compound  system  method  remark  IIR per cell (E ⊥ surface) [km/mol]
α-cristobalite SiO2(101) surface with 4.9 NH2/nm²  band of the Si-N stretch of NH2 bonded to Si (one mode per cell) at the reacting site before the step N-H* + SiMe3(NMe2) → N-SiMe3* + HNMe2, 1.6 nm² surface cell  rev-vdW-DF2  not checked against measurements; one of several forms of this termination  48